Simulation summary

With r2SCAN, we obtain for a defect pair of a Ga atom occupying a Hf lattice site and a N atom occupying an O lattice site in ordered Hf0.5Zr0.5O2 (space group Pc) (polar orthorhombic phase, Hf and Zr in alternate (001) planes, charge +2, at a 4-fold site of O, C1 symmetry, local vibrational mode: the only one) a kinetic energy distribution (KED) fraction for the N atom in the defect of 0.60, a normalized kinetic energy distribution (KED) weight in the mode for a neighboring O atom 1.43 Å away from the defect's N of 0.26 and a normalized kinetic energy distribution (KED) weight in the mode for a neighboring O atom 1.47 Å away from the defect's N of 0.13.
Calculations on the reaction Ru(EtCp)* + H2 → RuH* + EtCpH on methylated amorphous SiO2 (a model of SiOCH), with 2.8 Si-CH3 and 1.4 OH per nm², carrying the product of O-H* + Ru(EtCp)2 → O-Ru(EtCp)* + EtCpH (1.45 nm² cell, gas at 10 Pa) with transition-state theory on ωB97M-V//r2SCAN+rVV10 (remark: not checked against measurements; one patch of a glass that a learned potential made; the precursor's own reaction is doubtful; the slab may have a lower form) yield an Ea for desorption of the gaseous product (Arrhenius, 250 °C) of 1.54 eV and a log10 of the desorption rate constant of the gaseous product in s⁻¹ at 250 °C of 4.2.
With B3LYP-D4/C-PCM, we obtain for the fourth transition state in the aqueous cleavage of the Si-N bond of Si(NH2)(OH)2-NH2 (a cluster model of silicon nitride) by HF with H3O⁺ (3 further explicit waters, etchant at 1 mol/L, its parts already together, associative path; at this point: Si-O breaks) a Si–N(leaving group) distance of 1.927 Å and an imaginary frequency magnitude of 79 1/cm.
With ωB97M-V with measured sublimation enthalpies and rev-vdW-DF2's formation energy of the solid, we obtain for the reaction Ir(CH2CHCH2)(CO)3(g) + 2 Al(CH3)2Cl(g) → IrAl(s) + Al(CH3)Cl2(g) + CH3CHCH2(g) + 3/2 C2H2(g) + 3 CO(g) + 5/2 H2(g) (remark: this method missed its lab check) an enthalpy of reaction at 298 K of 3.35 eV.